{"formula": "LiBiS2", "sg": "Fd-3m", "xc": "HSEsol", "calculated minimum direct band gap [eV]": 2.62, "density [g/cc]": 5.59, "energy relative to the most stable decomposition products [meV/atom]": -4}